DFT results

compound; case; functional; remark; free-surface segregation energy, ΔE_seg^FS, relative to substitutional solute in bulk Mo, with the solute where cleavage leaves it (negative = segregation favored) [eV]
Y at the bcc Mo Σ13 (431)[-111] symmetric tilt boundary; one solute atom per 1.01 nm²; r2SCAN; not checked against measurements; -2.71